Calculated properties

Within r2SCAN+rVV10, BaLaPdSe3 in Cmcm is found to have a hyperbolic window width of 0.25 eV and an average interband ε₂ between 800 and 2500 nm of 4.9.
AgZn3 in Imm2 was studied in r2SCAN meta-GGA, where its hyperbolic window width equals 0.00 eV and its average interband ε₂ between 800 and 2500 nm equals 14.
Ag9Pd2Sr3 in Immm was studied in r2SCAN meta-GGA, where its hyperbolic window width equals 0.00 eV and its average interband ε₂ between 800 and 2500 nm equals 29.
Bi2Mg8Sn in C2/m was studied in r2SCAN meta-GGA, where its hyperbolic window width equals 0.00 eV and its average interband ε₂ between 800 and 2500 nm equals 48.